Calculated properties

intermetallic ZnAl2 (0001) surface in P-3m1, No. 164
functional: RPBE
remark: on the Al side of (0001), next to Al
CO2 dissociation TS energy (RPBE): 0.64 eV
final-state energy E_FS for CO2 dissociation (adjacent fragments, RPBE): -0.96 eV